Computed values

Calculations on gas-phase negative ion formation via e⁻ + HOBr → OH⁻ + Br with B2GP-PLYP-D3(BJ)//ωB97X-D3(BJ) (remark: not checked against measurements) yield a thermochemical threshold at 0 K of 0.24 eV.

Calculations on the gas-phase dissociative electron attachment e⁻ + nPrCOOH → CH3CH2CH2CO2 + H⁻ (parent molecule: butyric acid) with B2GP-PLYP-D3(BJ)//ωB97X-D3(BJ) (remark: not checked against measurements) yield a thermochemical threshold at 0 K of 4.07 eV.

With ωB97M-V//ωB97X-D3(BJ), we obtain for the gas-phase dissociative electron attachment e⁻ + nPrCHO → CH3CH2CH2CO + H⁻ (parent molecule: butanal) (remark: not checked against measurements) a thermochemical threshold at 0 K of 2.98 eV.

With B2GP-PLYP-D3(BJ)//ωB97X-D3(BJ), we obtain for the gas-phase dissociative electron attachment e⁻ + Rh(MeCp)(C4H6) → Rh(C4H6)⁻ + MeCp (ligand: butadiene) (remark: not checked against measurements; a ground state's spin is unsure) a thermochemical threshold at 0 K of 4.00 eV.